First-principles data

Crystal & Symmetry & Functional & Volume [A^3/atom] \\
\hline
Gd$_{3}$Sr$_{2}$Rb$_{3}$O$_{8}$ & R$\bar{3}$m & DFT (PBE) & 17.8 \\
Ba2Cr3RuAs4 & C2/m & r2SCAN meta-GGA & 22.5 \\